{"compound": "Mn8Ge2B3", "space_group": "Pmmn, #59", "method": "r2SCAN", "maximum on-site magnetic moment [μB]": 3.42, "magnetization [T]": 0.00, "modulus of the electron spin polarization P(E_F) [%]": 0.00, "energy of the lowest non-ferromagnetic order relative to the ferromagnetic state [meV per magnetic atom]": -13}
{"compound": "Ir4Cu3O12", "space_group": "Im-3, #204", "method": "r2SCAN", "remark": "the magnetic order is undecided", "maximum on-site magnetic moment [μB]": 0.43, "magnetization [T]": 0.30, "modulus of the electron spin polarization P(E_F) [%]": 10, "energy of the lowest non-ferromagnetic order relative to the ferromagnetic state [meV per magnetic atom]": 0.0}